With HSE06@PBE, we obtain for the (100) surface of RbAlO2 in Pna21 (8.5 Å film) an electron affinity of 0.66 eV.

Calculations on the MnFe3(010) surface in Cmmm, No. 65 (7.9 Å thick film) with DFT-PBEsol (remark: doubtful) yield a mean distance to the nearest neighbour of 2.366 Å, a distance between the film's outermost nuclei of 5.990 Å and a shortest distance between two atoms of 2.253 Å.